Relaxed structures from a DFT study of S on P's site at the In core of the perfect 60° dislocation in InP (F-43m)

They can include metastable forms and reference structures, such as a clean host or a free molecule. Learned potentials proposed many of the starting structures, and made any amorphous part.

The defect in the dipole's cell (In288P287S, charge +1), relaxed in r2SCAN:
576
Lattice="19.6787 -20.5315 -0.9592 23.5939 20.5315 0.4259 0 0 16.707" pbc="T T T"
P 23.9 -3.856 -0.066
In 19.041 -2.975 -0.07
In 26.295 -2.99 -0.062
P 16.704 -3.882 0.038
S 31.322 -3.671 0.028
P 21.698 -7.26 0.123
P 29.026 -7.227 0.132
In 24.099 -6.416 0.088
P 21.523 -17.533 0.213
In 23.98 -16.662 0.205
P 24.134 -14.096 0.225
In 26.578 -13.272 0.228
P 26.623 -10.686 0.19
In 21.772 -9.819 0.2
In 29.055 -9.842 0.214
In 16.902 -6.418 0.207
In 31.44 -6.332 0.18
P 11.42 -0.63 0.236
In 16.837 -16.659 0.275
P 16.956 -14.112 0.341
In 19.352 -13.235 0.265
P 19.374 -10.682 0.262
In 14.621 -9.844 0.4
P 14.546 -7.317 0.411
P 12.242 -10.708 0.538
In 12.06 -3.083 0.457
In 34.827 -2.766 0.464
In 9.824 -6.613 0.644
P 42.156 -0.463 0.589
In 37.572 0.498 0.624
P 35.086 -0.275 0.709
P 7.409 -7.331 0.77
P 9.8 -4.126 0.803
P 38.026 3.005 0.776
In 5.36 -2.933 0.934
In 33.446 4.076 0.947
In 35.858 7.31 0.894
P 33.44 6.578 1.006
P 6.042 -0.448 1.144
In 1.336 0.467 1.109
P 31.092 3.181 1.07
In 31.015 10.687 1.11
In 8.573 0.385 1.163
P 9.215 2.899 1.193
In 28.661 7.35 1.177
P 28.619 9.873 1.21
In 11.795 3.601 1.275
P 11.773 6.252 1.253
P 26.313 6.419 1.304
In 14.185 7.204 1.317
P 14.205 9.827 1.253
P 21.486 9.81 1.343
In 16.646 10.656 1.325
In 23.885 10.689 1.309
P 16.739 13.247 1.33
P 23.951 13.246 1.349
In 26.347 14.149 1.301
P 16.853 2.956 1.439
In 26.446 3.876 1.356
P 19.114 6.389 1.38
In 21.518 7.247 1.369
In 19.189 14.089 1.372
P 19.426 16.655 1.444
P 26.548 16.697 1.398
In 21.89 17.549 1.443
P 14.919 -0.557 1.461
P 24.106 2.959 1.466
In 19.259 3.822 1.469
In 17.257 0.404 1.628
P 22.154 -0.464 1.718
P 29.337 -0.43 1.688
In 24.514 0.428 1.71
P 20.267 -3.852 2.04
In 22.643 -2.99 2
In 31.442 0.849 1.984
P 27.618 -3.828 2.061
In 15.496 -3.005 2.108
In 30.025 -2.913 2.128
P 25.349 -7.256 2.191
In 20.478 -6.402 2.206
In 27.764 -6.404 2.218
In 20.37 -16.657 2.31
P 20.524 -14.1 2.348
In 22.941 -13.236 2.315
P 22.982 -10.671 2.291
P 30.272 -10.728 2.316
In 25.401 -9.831 2.274
P 18.102 -7.276 2.297
P 32.719 -7.147 2.294
P 17.949 -17.562 2.356
In 15.808 -13.228 2.442
In 18.186 -9.821 2.356
In 35.21 -6.421 2.447
P 15.804 -10.692 2.478
In 13.358 -6.478 2.513
P 13.218 -3.958 2.523
In 11.048 -9.905 2.643
P 35.501 -3.842 2.612
In 38.025 -2.985 2.62
P 11.012 -7.399 2.714
P 38.601 -0.47 2.713
In 41.056 0.441 2.692
In 6.284 -6.441 2.876
In 8.773 -3.174 2.919
In 34.046 0.713 2.865
In 36.956 3.937 2.884
P 6.372 -3.908 3.004
P 34.559 3.187 3.017
P 37.014 6.459 2.968
In 32.258 7.38 3.111
P 2.455 -0.43 3.196
In 4.925 0.463 3.228
In 29.918 4.045 3.174
P 32.217 9.889 3.182
P 9.523 -0.732 3.282
P 5.483 2.993 3.252
In 7.993 3.793 3.278
P 8.104 6.38 3.281
P 29.87 6.551 3.252
In 10.569 7.177 3.33
In 12.997 10.738 3.325
In 27.445 10.724 3.311
In 13.555 0.255 3.424
P 13.136 2.839 3.385
P 27.651 2.999 3.444
P 15.449 6.371 3.422
In 25.113 7.278 3.396
P 17.861 9.808 3.421
P 25.068 9.827 3.391
In 20.283 10.66 3.433
P 27.48 13.26 3.376
In 22.787 14.11 3.447
In 15.55 3.78 3.496
In 22.892 3.84 3.542
P 22.735 6.394 3.46
In 17.873 7.229 3.46
P 20.368 13.228 3.458
P 23.021 16.666 3.527
In 25.444 17.589 3.499
P 20.513 2.967 3.576
P 18.537 -0.457 3.759
P 25.763 -0.473 3.825
In 20.907 0.425 3.772
In 28.084 0.489 3.753
P 23.913 -3.853 4.113
In 19.041 -2.974 4.109
In 26.314 -2.992 4.127
P 16.704 -3.881 4.216
P 31.568 -3.57 4.223
P 21.7 -7.259 4.301
P 29.081 -7.195 4.311
In 24.101 -6.413 4.27
P 21.525 -17.532 4.393
In 23.983 -16.658 4.383
P 24.139 -14.091 4.402
In 26.584 -13.262 4.406
In 19.347 -13.24 4.442
P 19.374 -10.685 4.44
P 26.638 -10.673 4.368
In 21.772 -9.819 4.378
In 29.071 -9.813 4.392
In 16.902 -6.417 4.385
In 31.503 -6.231 4.366
P 11.419 -0.63 4.412
In 16.819 -16.673 4.452
P 16.951 -14.122 4.518
In 14.622 -9.843 4.578
P 14.547 -7.316 4.588
In 12.059 -3.083 4.633
In 34.196 -2.858 4.606
P 12.242 -10.706 4.716
In 9.824 -6.614 4.821
P 42.161 -0.465 4.774
In 37.493 0.451 4.803
P 7.409 -7.331 4.946
P 35.01 -0.399 4.888
P 9.8 -4.127 4.979
P 38.009 2.967 4.954
In 5.36 -2.934 5.111
In 33.45 4.081 5.132
In 35.859 7.313 5.073
P 31.098 3.183 5.249
P 33.442 6.582 5.185
P 6.042 -0.449 5.322
In 8.573 0.385 5.34
In 1.339 0.468 5.29
In 31.015 10.687 5.287
P 9.215 2.898 5.37
P 11.773 6.252 5.43
In 28.661 7.351 5.353
P 14.203 9.83 5.429
P 28.619 9.873 5.386
In 11.795 3.602 5.452
In 26.449 3.871 5.528
P 26.314 6.416 5.478
In 14.184 7.207 5.493
In 21.518 7.248 5.545
P 21.485 9.81 5.521
In 16.643 10.664 5.505
In 23.885 10.688 5.486
P 23.952 13.244 5.528
P 16.723 13.252 5.51
In 26.347 14.148 5.479
P 14.918 -0.556 5.637
P 16.853 2.956 5.616
P 24.107 2.958 5.64
In 19.259 3.823 5.645
P 19.113 6.389 5.558
In 19.177 14.08 5.55
P 26.548 16.697 5.577
In 21.904 17.547 5.635
P 19.452 16.64 5.659
In 17.256 0.405 5.804
P 22.159 -0.463 5.892
P 29.327 -0.417 5.885
In 24.522 0.427 5.879
P 20.271 -3.851 6.217
P 27.675 -3.806 6.234
In 22.648 -2.989 6.176
In 31.423 0.866 6.217
In 15.494 -3.004 6.284
In 30.113 -2.891 6.273
In 25.408 -9.822 6.449
P 25.367 -7.246 6.366
In 20.478 -6.401 6.383
In 27.786 -6.384 6.383
P 17.941 -17.567 6.531
In 20.363 -16.658 6.485
P 20.524 -14.101 6.525
In 22.941 -13.233 6.491
P 22.987 -10.668 6.467
P 30.274 -10.725 6.492
In 18.186 -9.822 6.533
P 18.103 -7.276 6.473
P 32.723 -7.158 6.475
In 15.807 -13.23 6.618
In 35.195 -6.389 6.632
P 15.804 -10.694 6.654
In 13.358 -6.477 6.69
P 13.216 -3.958 6.7
P 35.387 -3.807 6.687
In 11.048 -9.904 6.821
In 37.913 -2.986 6.757
P 11.011 -7.398 6.891
P 38.573 -0.483 6.882
In 41.03 0.436 6.862
In 34.048 0.692 7.022
In 6.285 -6.442 7.053
In 8.775 -3.174 7.095
In 36.955 3.929 7.056
P 37.013 6.452 7.145
P 6.375 -3.909 7.18
P 34.562 3.17 7.192
In 29.917 4.051 7.348
In 32.258 7.382 7.289
P 2.457 -0.43 7.375
In 4.926 0.463 7.406
P 5.484 2.993 7.429
P 29.869 6.556 7.429
P 32.217 9.891 7.36
P 9.524 -0.732 7.458
In 7.993 3.795 7.454
P 8.104 6.381 7.458
In 10.568 7.182 7.506
In 12.998 10.742 7.504
In 27.446 10.722 7.488
In 13.555 0.256 7.601
P 13.137 2.84 7.562
P 27.648 3.01 7.625
P 15.448 6.372 7.598
P 22.735 6.393 7.635
In 17.871 7.231 7.637
In 25.114 7.275 7.571
P 17.859 9.809 7.598
P 25.069 9.824 7.566
In 20.282 10.66 7.612
P 20.363 13.226 7.638
P 27.481 13.258 7.553
In 22.783 14.106 7.625
In 15.55 3.782 7.672
In 22.892 3.839 7.716
P 23.028 16.661 7.716
In 25.447 17.587 7.681
P 20.513 2.967 7.751
P 18.537 -0.456 7.934
In 20.908 0.425 7.944
In 28.07 0.499 7.933
P 25.756 -0.472 8.003
P 23.926 -3.849 8.285
In 19.038 -2.974 8.282
In 26.334 -2.99 8.285
In 24.108 -6.41 8.441
P 16.701 -3.882 8.391
P 31.571 -3.566 8.433
P 26.639 -10.672 8.544
P 21.705 -7.257 8.476
P 29.084 -7.191 8.486
In 31.507 -6.225 8.539
P 21.521 -17.533 8.567
In 16.815 -16.676 8.628
In 23.979 -16.658 8.559
P 24.138 -14.091 8.578
In 26.583 -13.26 8.581
In 19.346 -13.24 8.618
P 19.376 -10.685 8.616
In 21.774 -9.818 8.553
In 29.072 -9.808 8.567
In 16.9 -6.418 8.56
P 11.42 -0.629 8.589
P 16.95 -14.124 8.695
In 14.62 -9.844 8.754
P 14.546 -7.317 8.764
In 12.059 -3.082 8.81
In 34.2 -2.887 8.771
P 12.242 -10.709 8.892
P 42.146 -0.467 8.943
In 9.824 -6.613 8.998
In 37.481 0.444 8.976
P 7.409 -7.33 9.124
P 35.008 -0.415 9.057
P 38.007 2.961 9.129
P 9.8 -4.126 9.156
In 35.858 7.31 9.247
In 5.366 -2.934 9.288
In 33.45 4.073 9.302
P 31.094 3.182 9.423
P 33.441 6.576 9.36
P 6.046 -0.449 9.498
In 8.576 0.385 9.517
In 1.328 0.466 9.463
P 9.216 2.899 9.547
In 28.66 7.35 9.533
In 31.015 10.687 9.464
In 11.796 3.604 9.629
P 11.773 6.254 9.606
P 14.204 9.829 9.607
P 28.619 9.873 9.565
In 26.445 3.877 9.707
P 19.113 6.389 9.734
P 26.312 6.42 9.657
In 14.185 7.208 9.67
In 21.518 7.246 9.722
P 21.486 9.807 9.697
In 16.64 10.673 9.679
In 23.885 10.685 9.662
P 23.952 13.241 9.703
P 16.719 13.262 9.684
In 19.169 14.092 9.725
In 26.347 14.146 9.654
P 14.919 -0.556 9.814
P 16.853 2.957 9.792
P 24.105 2.959 9.817
In 19.259 3.823 9.821
P 19.399 16.656 9.799
P 26.556 16.693 9.754
In 21.864 17.547 9.798
In 17.257 0.405 9.98
P 22.153 -0.464 10.067
P 29.319 -0.416 10.062
In 24.514 0.428 10.053
In 22.642 -2.991 10.34
P 20.266 -3.852 10.388
P 27.667 -3.807 10.412
In 31.422 0.859 10.377
P 25.365 -7.248 10.541
In 15.495 -3.004 10.461
In 30.103 -2.89 10.454
P 22.987 -10.668 10.643
In 25.407 -9.823 10.624
P 18.101 -7.277 10.648
In 20.477 -6.402 10.556
In 27.784 -6.385 10.553
P 17.941 -17.568 10.707
In 20.362 -16.658 10.661
P 20.524 -14.101 10.701
In 22.941 -13.234 10.667
P 30.274 -10.726 10.667
In 18.185 -9.823 10.707
P 32.722 -7.159 10.652
In 15.806 -13.231 10.793
P 15.803 -10.695 10.83
In 35.193 -6.388 10.81
In 13.358 -6.477 10.866
P 13.217 -3.958 10.877
P 35.379 -3.805 10.877
In 37.906 -2.986 10.927
In 11.047 -9.905 10.996
In 41.029 0.436 11.035
P 11.011 -7.399 11.068
P 38.572 -0.485 11.055
In 6.285 -6.441 11.23
In 34.05 0.691 11.178
In 36.953 3.928 11.228
In 8.776 -3.174 11.274
P 37.012 6.451 11.32
P 6.376 -3.909 11.359
P 34.56 3.168 11.367
P 2.456 -0.431 11.545
In 29.917 4.044 11.525
In 32.257 7.379 11.463
P 32.217 9.889 11.536
P 9.525 -0.732 11.636
In 4.925 0.462 11.579
P 5.483 2.993 11.604
In 7.993 3.795 11.63
P 8.104 6.381 11.633
P 29.87 6.551 11.607
P 13.137 2.84 11.738
In 10.568 7.181 11.681
In 25.113 7.277 11.75
P 25.068 9.825 11.745
In 12.998 10.742 11.68
In 27.446 10.723 11.665
P 27.481 13.259 11.73
In 13.556 0.256 11.777
P 27.644 3.01 11.803
In 15.55 3.782 11.85
P 15.449 6.372 11.775
P 22.734 6.393 11.813
In 17.871 7.233 11.812
P 17.859 9.812 11.771
In 20.282 10.661 11.785
P 20.362 13.227 11.807
In 22.782 14.107 11.798
In 25.443 17.587 11.847
P 20.513 2.966 11.928
In 22.891 3.839 11.894
P 23.022 16.663 11.869
P 18.536 -0.458 12.111
In 20.905 0.423 12.121
In 28.062 0.499 12.104
P 25.747 -0.47 12.178
In 26.293 -2.992 12.437
P 23.898 -3.857 12.454
In 19.041 -2.975 12.458
In 24.098 -6.416 12.612
P 16.703 -3.882 12.568
P 31.555 -3.57 12.636
P 21.524 -17.533 12.742
In 23.982 -16.659 12.734
P 26.637 -10.674 12.72
In 21.77 -9.821 12.729
In 29.071 -9.814 12.742
P 21.697 -7.262 12.651
P 29.08 -7.196 12.66
In 16.901 -6.419 12.737
In 31.501 -6.23 12.71
In 16.817 -16.674 12.804
P 24.138 -14.092 12.754
In 26.584 -13.263 12.757
In 19.345 -13.241 12.794
P 19.372 -10.686 12.792
P 11.421 -0.629 12.768
P 16.949 -14.123 12.871
In 14.62 -9.845 12.93
P 14.546 -7.317 12.941
In 34.183 -2.856 12.942
In 12.061 -3.082 12.988
P 12.241 -10.709 13.068
P 42.157 -0.465 13.112
In 37.496 0.45 13.149
In 9.824 -6.613 13.175
P 35.014 -0.403 13.225
P 7.409 -7.331 13.3
P 9.802 -4.126 13.334
P 38.007 2.966 13.304
In 35.856 7.31 13.422
In 5.36 -2.933 13.464
In 33.446 4.072 13.474
P 33.439 6.574 13.535
In 1.337 0.467 13.636
P 31.094 3.169 13.602
In 31.015 10.687 13.64
P 6.043 -0.449 13.673
In 8.574 0.385 13.693
P 9.215 2.899 13.722
In 28.66 7.351 13.708
P 28.619 9.873 13.741
In 11.795 3.602 13.805
P 11.773 6.252 13.782
P 26.312 6.42 13.835
In 14.185 7.207 13.848
P 14.204 9.83 13.784
In 23.884 10.688 13.839
In 26.347 14.148 13.83
In 26.443 3.877 13.885
P 19.114 6.389 13.909
In 21.518 7.248 13.899
P 21.485 9.81 13.872
In 16.642 10.669 13.854
P 23.952 13.244 13.878
P 16.719 13.259 13.861
In 19.175 14.082 13.9
P 19.433 16.645 13.945
P 26.548 16.697 13.927
P 14.919 -0.557 13.991
P 16.854 2.956 13.969
P 24.104 2.959 13.995
In 19.259 3.822 13.998
In 21.892 17.547 13.964
P 22.151 -0.465 14.246
P 29.309 -0.418 14.24
In 17.257 0.404 14.157
In 24.51 0.427 14.232
In 22.641 -2.991 14.522
P 20.266 -3.853 14.568
P 27.579 -3.837 14.574
In 15.496 -3.005 14.638
In 29.968 -2.927 14.56
In 31.419 0.845 14.559
P 25.344 -7.261 14.716
In 20.477 -6.403 14.734
In 27.758 -6.412 14.718
In 20.368 -16.658 14.836
In 22.939 -13.238 14.843
P 22.979 -10.674 14.819
P 30.272 -10.728 14.844
In 25.398 -9.835 14.799
P 18.101 -7.277 14.826
P 32.721 -7.149 14.829
P 17.947 -17.563 14.882
P 20.523 -14.102 14.877
In 18.185 -9.822 14.884
In 15.807 -13.229 14.969
P 15.803 -10.694 15.007
In 13.358 -6.478 15.043
In 35.206 -6.412 15
P 35.45 -3.822 14.993
P 13.218 -3.958 15.054
In 38 -2.985 15.076
In 11.048 -9.905 15.173
P 11.012 -7.4 15.245
P 38.597 -0.473 15.227
In 41.053 0.44 15.207
In 34.056 0.699 15.334
In 6.284 -6.441 15.407
In 8.774 -3.174 15.45
In 36.953 3.934 15.401
P 6.373 -3.908 15.534
P 34.559 3.175 15.543
P 37.012 6.456 15.496
In 32.258 7.379 15.639
P 2.455 -0.429 15.723
In 29.917 4.046 15.698
P 32.217 9.889 15.712
P 9.524 -0.732 15.813
In 4.925 0.462 15.757
P 5.483 2.993 15.781
In 7.993 3.793 15.806
P 8.104 6.38 15.81
P 29.869 6.552 15.782
In 27.445 10.723 15.842
P 13.137 2.839 15.915
In 10.569 7.177 15.858
In 25.113 7.278 15.927
P 17.861 9.808 15.946
P 25.068 9.827 15.921
In 12.998 10.737 15.858
P 27.48 13.26 15.906
In 13.555 0.255 15.954
P 27.646 3.009 15.979
In 15.55 3.78 16.026
P 15.449 6.371 15.952
P 22.734 6.394 15.99
In 17.873 7.229 15.988
In 20.283 10.66 15.963
P 20.367 13.228 15.984
In 22.786 14.109 15.974
In 25.443 17.589 16.027
P 20.513 2.967 16.106
In 22.891 3.84 16.072
P 23.02 16.666 16.051
P 18.536 -0.458 16.289
In 20.906 0.424 16.301
In 28.056 0.499 16.285
P 25.744 -0.472 16.359
